DFT results

| Compound | Symmetry | System | Method | Isotropic surface stress f (tensile positive) [N/m] |
|---|---|---|---|---|
| AgIn3Sb2Te2(001) surface | P-4m2, No. 115 | terminated by a half-occupied layer of Ag over Te | r2SCAN+rVV10 | 0.3 |
| ordered Sb2Se1.5S1.5(103) surface | P21/m, No. 11 | terminated by Se over S (out of SbS2), SbSe, 2 Sb, SbS (out of SbS2) and Se | r2SCAN+rVV10 | 0.1 |
| Ba5Mg2 | Ibam | (010) surface, ending in Ba over Mg | r²SCAN | 0.1 |
| CaAl2Se2S2(011) surface | Cccm, No. 66 | terminated by SeS over Al | r²SCAN | 1.3 |